formula & method & remark & result \\
\hline
amorphous In62Ga38 oxide & r²SCAN+rVV10 & a learned potential made the glass & average Born dynamical charge of gallium 2.95 e; average Born dynamical charge of indium 3.28 e; average Born dynamical charge of oxygen -2.09 e \\
a-(Nb2O5)0.682(La2O3)0.187(SiO2)0.131 & r²SCAN+rVV10 & a learned potential made the glass & average Born dynamical charge of lanthanum 4.55 e; average Born dynamical charge of niobium 5.80 e; average Born dynamical charge of oxygen -2.40 e; average Born dynamical charge of silicon 3.99 e \\